Calculated properties

scheelite CaWO4(001)/trigonal Ag2BaS2(0001) heterojunction / r²SCAN+rVV10 with HSE06 band edges / valence band offset (CaWO4 relative to Ag2BaS2) -3.16 eV / conduction band offset (CaWO4 relative to Ag2BaS2) 0.43 eV
monoclinic InGa3N4(010) [wurtzite (11-20)]/TiO2(112) [I41/amd] heterojunction / r²SCAN+rVV10 with HSE06 band edges / valence band offset (InGa3N4 relative to TiO2) 1.42 eV / conduction band offset (InGa3N4 relative to TiO2) 0.02 eV
P42/nmc Zn3P2(001) on F-43m CdS(100) / r²SCAN+rVV10 with HSE06 band edges / valence band offset (Zn3P2 relative to CdS) 1.24 eV / conduction band offset (Zn3P2 relative to CdS) 0.31 eV
cubic KBr(100)/rock-salt MgO(100) heterojunction / r²SCAN+rVV10 with HSE06 band edges / valence band offset (KBr relative to MgO) -0.23 eV / conduction band offset (KBr relative to MgO) -1.41 eV
R-3m Ba3As2O8(0001) on Pmc21 ScAlN2(100) [wurtzite (11-20)] / r²SCAN+rVV10 with HSE06 band edges / valence band offset (Ba3As2O8 relative to ScAlN2) -4.00 eV / conduction band offset (Ba3As2O8 relative to ScAlN2) -1.94 eV
monoclinic As2Te3(001)/tetragonal Zr3GeO8(101) heterojunction / r²SCAN+rVV10 with HSE06 band edges / valence band offset (As2Te3 relative to Zr3GeO8) 3.08 eV / conduction band offset (As2Te3 relative to Zr3GeO8) -1.97 eV
P-3m1 Li2CeP2(0001) on P41212 SiO2(001) / r²SCAN+rVV10 with HSE06 band edges / valence band offset (Li2CeP2 relative to SiO2) 3.81 eV / conduction band offset (Li2CeP2 relative to SiO2) -2.31 eV
tetragonal Rb2HgO2(001)/tetragonal AlGaAs2(001) [zincblende (100)] heterojunction / r²SCAN+rVV10 with HSE06 band edges / valence band offset (Rb2HgO2 relative to AlGaAs2) -2.64 eV / conduction band offset (Rb2HgO2 relative to AlGaAs2) -1.00 eV
rhombohedral InSe(0001)/rhombohedral LaAlO3(0001) heterojunction / r²SCAN+rVV10 with HSE06 band edges / valence band offset (InSe relative to LaAlO3) 1.49 eV / conduction band offset (InSe relative to LaAlO3) -2.63 eV
tetragonal CuGaSe2(110)/zinc-blende BeTe(110) heterojunction / HSE06 hybrid DFT / valence band offset (CuGaSe2 relative to BeTe) -0.24 eV
P-4m2 InGaP2(100) [zincblende (110)] on Pbam Pb3O4(100) / r²SCAN+rVV10 with HSE06 band edges / valence band offset (InGaP2 relative to Pb3O4) 0.64 eV / conduction band offset (InGaP2 relative to Pb3O4) 0.68 eV
chalcopyrite CuAlTe2(001)/cubic CdS(100) heterojunction, coincidence cell 2 / r²SCAN+rVV10 (remark: not checked against measurements) / valence band offset (CuAlTe2 relative to CdS) 1.78 eV / conduction band offset (CuAlTe2 relative to CdS) 1.82 eV